{"formula": "(2×1) reconstruction of clean Si(001)", "case": "band of the rock of CH3 bonded to Si (mixed with the wag of SiH2 bonded to C and Ge; 2 modes per cell) at the reacting site after the step SiH3CH3(g) → SiH2CH3* + H* (at neighbouring atoms of two dimers in one row (bare Ge and bare Ge)), in-plane cell area of 2.4 nm²", "xc": "PBEsol", "remark": "not checked against measurements; the product may have lower forms", "IIR per cell (E ⊥ surface) [km/mol]": 90}
{"formula": "hydroxylated monoclinic HfO2(-111), with 2.3 terminal OH and 2.3 bridging OH per nm²", "case": "band of the bend of OH bonded to Hf (the higher in wavenumber of 2 such; one mode per cell) at the reacting site after the step O-H* + HfI4 → O-HfI3* + HI, 1.3 nm² cell", "xc": "r2SCAN+rVV10", "remark": "not checked against measurements; the product may have lower forms", "IIR per cell (E ⊥ surface) [km/mol]": 0.7}
{"formula": "uncovered (0001) face of ruthenium", "case": "band of the antisymmetric C-H stretch of CH3 bonded to Si (2 modes per cell) at the reacting site before the step Cl* + SiMe3* → SiMe3Cl (earlier: SiMe3Cl dissociates at its bond to Cl), in-plane cell area of 1.0 nm²", "xc": "r2SCAN+rVV10", "remark": "not checked against measurements", "IIR per cell (E ⊥ surface) [km/mol]": 3.5}
{"formula": "α-cristobalite SiO2(101) with 4.9 single silanols per nm²", "case": "band of the O-H stretch of weakly hydrogen-bonded OH bonded to Si (one mode per cell) at the reacting site before the step O-H* + Si(nPr)Cl3 → O-SiCl3* + C3H8, 1.6 nm² cell", "xc": "rev-vdW-DF2", "remark": "not checked against measurements", "IIR per cell (E ⊥ surface) [km/mol]": 17}
{"formula": "GaN(0001) with OH and H2O coadsorbed in a 3:1 ratio and occupying all top-layer Ga sites", "case": "band of the torsion of OH bonded to Ga (the 2nd highest in wavenumber of 4 such; 2 modes per cell), in-plane cell area of 1.0 nm²", "xc": "r2SCAN+rVV10", "remark": "not checked against measurements; the slab has an unscreened polarization field", "IIR per cell (E ⊥ surface) [km/mol]": 7.5}
{"formula": "(0001)-oriented α-Al2O3 with a hydroxylated surface (15.3 bridging OH sites/nm²)", "case": "band of the bend of OH bonded to two Al (one mode per cell) at the reacting site after the step O-H* + SiH3(NSi2H6) → O-SiH3* + disilazane, in-plane cell area of 1.4 nm²", "xc": "r2SCAN+rVV10", "remark": "not checked against measurements; the product may have lower forms", "IIR per cell (E ⊥ surface) [km/mol]": 4.5}
{"formula": "β-Si3N4(10-10) with 4.5 NH2 and 4.5 NH per nm²", "case": "band of the scissor of NH2 bonded to Si (6 modes per cell), 1.3 nm² cell", "xc": "PBEsol", "remark": "not checked against measurements; rough, from few k-points", "infrared band strength per cell, summed over the two in-plane axes [km/mol]": 34}
{"formula": "H-terminated diamond(111) (one H per surface C atom)", "case": "band of the skeletal bend at Mo bonded to C, Cl and two O (mixed with the Mo-Cl stretch of Cl bonded to Mo; one mode per cell) at the reacting site after the step C-H* + MoO2Cl2 → C-MoO2Cl* + HCl, in-plane cell area of 0.9 nm²", "xc": "r2SCAN+rVV10", "remark": "not checked against measurements; the product may have lower forms; less sure, as it couples to atoms that were held", "IIR per cell (E ⊥ surface) [km/mol]": 4.8}